Computed values

orthorhombic CdHg2STe2 (Cmc21), (010) facet, 7.7 Å thin film by HSE06 hybrid DFT → electron affinity 4.1 eV